Within r2SCAN+D4, BiSbTe2Se [R3m] is found to have a net moment of 0.00 μB per atom.
FeHF3(HF2) [Cc] was studied in r2SCAN+U, where its energy of formation equals -2.10 eV per atom.